At the harmonic transition-state theory on r2SCAN+rVV10//rev-vdW-DF2 level, the conversion of Ru(acac)2(CO)₂* to co-adsorbed Ru(CH₃C(O)CHC(CH₂)O)(acac)(CO)₂* and H* on Ru(101̄5) covered beforehand with 4.1 CH₃ per nm² (1.69 nm² cell, acac: acetylacetonate) (remark: the same calculation in rev-vdW-DF2 missed its lab check on clean surfaces' barriers; any barrier to entering the layer is left out; may be too fast, as any rise to the separated fragments isn't counted) shows a base-10 logarithm of the reaction probability per incident gas molecule at 300 °C, if not blocked by the layer of 0.0.